Q: What does RPBE give for the (30-31)/[1-210] symmetric tilt GB in hcp Ru (pulled along its normal at 0 K with the lateral lattice held, 60-site bicrystal 2.7 Å across at its narrowest with boundaries 12 Å apart) (remark: not checked against measurements; a lower structure of the boundary may exist; the cell's two boundaries interact)?
A: The Δσ_ideal/σ_ideal,bulk with the bulk reference loaded the same way in its primitive cell is -38.5 %.